Calculated properties

r2SCAN run on In2GaAlP4 (R3m), biaxial ε∥ = -1.6%, (0001) plane finished: hole eff. mass (directional harmonic avg.) = 0.269 m0, strain energy = 6.481 meV atom⁻¹, average in-plane stress (tensile positive) = -2.817 GPa